gas-phase silyl-transfer TS leading from the reactants RhCl(CO)2 and SiH4 to the products Rh(SiH3)(CO)2 and HCl, on the singlet potential energy surface
functional: ωB97X-D3(BJ)
H···Cl separation in the nascent bond: 1.45 Å
MBO of the forming H–Cl bond: 0.58

m-hafnium(IV) oxide, Al-on-Hf substitution
functional: DD-RSH-CAM
nearest-neighbour Al–O distance, charge state +1: 1.79 Å
off-centre displacement of the Al atom at charge +1: 0.47 Å
nearest-neighbour Al–O distance, charge state -1: 1.85 Å
off-centre displacement of the Al atom at charge -1: 0.24 Å

amorphous oxide with a metal composition of In:Ga:Zn = 2:1:2, O vacancy (charge +1)
functional: HSE06 on r²SCAN geometries
remark: not checked against measurements; a learned potential made the glass; such forms are almost never the stable ones; some sites may ionize in a larger cell; some sites aren't minima in HSE06
site-averaged root-mean-square width of the overall ESR hyperfine envelope from In, Ga and H nuclei (24 sites): 150.2 mT
SD of the complete ESR hyperfine pattern from In, Ga and H (minimum of 24 sites): 24.5 mT
largest overall EPR linewidth (standard deviation) from In, Ga and H hyperfine interactions across 24 sites: 529.7 mT
site-to-site scatter (1σ, 24 sites) in the standard deviation of the entire EPR pattern arising from In, Ga and H hyperfine interactions: 150.4 mT

decomposition of surface-bound N2H4 to surface-bound NH2NH and hydrogen adatom on Rh(211)
functional: harmonic transition-state theory on rev-vdW-DF2
remark: this method missed its lab check on barriers
log10 k_fwd (s⁻¹) at 200 °C: 7.5
log10 k_fwd (s⁻¹) at 300 °C: 8.5
log10 k_fwd (s⁻¹) at 400 °C: 9.2
log10 of the reverse reaction rate per site in s⁻¹ at unit coverages and 300 °C: 4.5
log10 of the reactive sticking coefficient at 300 °C: 0.0

RuAl (ruthenium monoaluminide) [No. 221], free-standing (110) slab, 1.05 nm thick,, 5-layer slab
functional: r²SCAN
remark: magnetic here, unlike the bulk, perhaps spuriously; functionals differ widely on its moments
electronic density of states at the Fermi energy, N(EF): 0.872 states/(eV atom)

H2O adsorbed on fluorinated bixbyite In2O3(111), with 3.4 bridging F per nm², coverage 0.56 per nm², intact
functional: RPA+rSE@PBEsol//r²SCAN+rVV10
remark: not checked against measurements
adsorption energy, negative when adsorption is favourable: -1.12 eV

the reaction CH3NCH2CHN(CH2)CH3* → CH3NCH2CH* + CH3NCH2* on Ni/Si-terminated NiSi(111)
functional: rev-vdW-DF2
r(N···C) of the scissile bond in the transition structure: 2.29 Å
magnitude of the imaginary vibrational wavenumber at the saddle point, slab kept rigid: 259 cm-1
net QTAIM charge on the adsorbate in the transition state: -2.38 e
zero-point energy correction to the forward activation energy: -0.13 eV

Cl2/graphene (one molecule, free-standing sheet, one C6 ring missing, 6 rim C replaced by O), at the vdW adsorption minimum
functional: r²SCAN+rVV10
COM–sheet midplane separation: 2.37 Å
lateral dist. from CoM to defect center: 0.61 Å
acute angle between the molecule's axis and the sheet's normal: 54 degrees
Bader charge of the molecule: 0.00 e
distance between the closest pair of molecule Cl and sheet O atoms: 3.19 Å
Cl-Cl bond length in the molecule: 1.987 Å

Al (aluminium) [No. 225], decohesion at a (111) layer of cadmium atoms substituting for aluminum, 3.63 Cd atoms/nm² (1 per 4 primitive surface cells), charge-neutral supercell, cleaved between atomic layers 2.30 Å apart
functional: PBEsol on rescaled r²SCAN geometries
remark: not checked against measurements
W_sep(with Cd) − W_sep(pure) per Cd atom for rigid cleavage: -0.43 eV
maximum traction under rigid separation (estimated at the r2SCAN peak-traction opening): 10.6 GPa
relative change in cohesive strength vs. the pure crystal (estimated at the r2SCAN peak-stress separation): -12.6 %

gas-phase dissociative electron attachment e⁻ + SiMeCl3 → SiCl3 + CH3⁻
functional: ωB97M-V//ωB97X-D3(BJ)
remark: not checked against measurements
Eth (thermochemical, 0 K): 4.03 eV

amorphous oxide with a metal composition of In:Ga:Zn = 2:1:1, O atom (bonded to 1 In, 1 Ga and 1 Zn; 3.89 Å from the defect) at an O vacancy (charge 0; the missing O was bonded to 3 In and 1 Zn; nearest metals In at 1.8 Å, In at 2.0 Å, Zn at 2.1 Å, In at 2.6 Å and Ga at 3.3 Å)
functional: LAK on r²SCAN geometries
remark: such values missed their lab check; a learned potential made the glass
nuclear quadrupole coupling constant C_Q of ¹⁷O: 3.80 MHz

aqueous cleavage of the Si-O bond of Si(OH)-O at a corner of the cube Si8O12, whose other corners bear H (a cluster model of SiO2) by water, pure water, 3 explicit water molecules added, via the associative pathway
functional: PBE0-D3(BJ)/SMD//B3LYP-D4
remark: this method missed its lab check
G_rel of the reactant complex (RC) at 25 °C, with the infinitely separated reactants set to zero: 9.3 kJ mol⁻¹
relative Gibbs energy of TS1 (Si-O formation, 25 °C, separated reactants taken as zero): 61.9 kJ mol⁻¹
Gibbs free energy of the intermediate (adduct) relative to the separated reactants at 25 °C: 59.6 kJ mol⁻¹
Gibbs free energy of TS2 (Si–O bond cleavage with 4 H transfers) relative to the separated reactants at 25 °C: 97.4 kJ mol⁻¹
relative Gibbs energy of the post-reaction complex (25 °C, separated reactants as zero): 13.3 kJ mol⁻¹

short-circuited SrRuO3/BaTiO3/SrRuO3 (001) capacitor with a tetragonal P4mm film and SrO-terminated electrodes, 17 cation planes thick, ending in TiO2, cubic perovskite SrRuO3 strained to fit the film, abrupt single-domain model, with Hf in place of all the outermost cations at its top interface, polarized away from the top interface, at the interface that the polarization points away from
functional: r²SCAN+rVV10
remark: not checked against measurements
area-normalised count of contacts from film hafnium to electrode oxygen: 6.4 per nm²
shortest distance from a film hafnium atom to an electrode oxygen atom: 2.15 Å
average Hf(film)–O(electrode) bond length: 2.15 Å
area-normalised count of contacts from film oxygen to electrode strontium: 25.4 per nm²
shortest distance from a film oxygen atom to an electrode strontium atom: 2.75 Å
average O(film)–Sr(electrode) bond length: 2.75 Å

pseudomorphic Mo on monolayer WS2
functional: r²SCAN+rVV10
lower principal lattice-mismatch strain referenced to the film material's bcc (110) plane (positive in tension): 0.9 %
ε1 relative to its own bcc (110) (principal misfit strains ε1 ≥ ε2, tension positive): 23.5 %
biaxial strain ε vs. fcc (111) at equal volume per atom (tensile > 0): 13.2 %

amorphous Al2O3 surface with an OH density of 7.2 nm⁻², reaction O-H* + Mo(MeCp)(CO)2(NO) → O-Mo(CO)2(NO)* + MeCpH (Mo(MeCp)(CO)2(NO) = dicarbonyl(methylcyclopentadienyl)(nitrosyl)molybdenum) at a full inhibitor layer of aniline (bound by aniline + OH* → C6H6N* + H2O; 4.5 per nm²), 1.11 nm² supercell, gas pressure 10 Pa
functional: transition-state theory on r²SCAN+rVV10
remark: not checked against measurements; from a constrained structure, not a true saddle; one patch of a glass that a learned potential made; the slab has a lower form; with estimated vibrations
log10 of the first-order pre-exponential factor for reaction of the adsorbed species in s⁻¹ at 250 °C: 11.7
log10 of the forward rate constant from the adsorbed state (s⁻¹) at 250 °C: -60.2

CoSi2 (cobalt disilicide) [No. 225], free-standing (111) slab, 1.84 nm thick,, 18 atomic planes, both sides ending in Si 0.77 Å above the adjacent Co plane as cut, ordered F overlayer adsorbed on the upper side at 8.2 atoms nm⁻², current in the [10-1] direction at 300 K
functional: RPBE on rescaled r²SCAN geometries
remark: not checked against measurements; partly reconstructed from the ideal cut
ballistic-limit G/W: 16.9 G₀/nm
ballistic conductance normalised to cross-sectional area: 0.703 ×10¹⁵ S/m²
conductance per unit cross section relative to bulk in the ballistic limit: 0.898
fraction of bulk conductivity at the same constant scattering time: 0.759
ballistic conductance relative to the clean film along the same crystal direction: 0.883